DFT (LDA) gives In6PSb4As in C2 (remark: doubtful: it includes the strain energy of another functional's geometry) a formation energy referenced to the C222 phases of In6PAs5 and In6PSb5 of 2.550 meV atom⁻¹.
PET-MAD-S 1.6 (machine-learned potential) gives CaIn2PbCl6 in R3, #146 a volume of 32 Å³ per atom.